Simulation summary

Pt thermal ALD on Pt(111) with Pt(CH2CHCH2)2 as the precursor and H2O as the co-reactant (doses: 10 Pa for 2 s then 100 Pa for 10 s, with 5 s purges) was studied in a mean-field microkinetic model on RPBE//rev-vdW-DF2 (worse than guessing on published processes) (remark: this model missed its lab check; the precursor already loosens a ligand as it lands; the model has no sink for the precursor's carbon, so any that stays limits growth; no growth of Pt, with solid C favoured; that may be false, as this functional puts deposition too far uphill), where its net growth per cycle (GPC) of Pt at 100 °C equals 0.00 atoms/nm².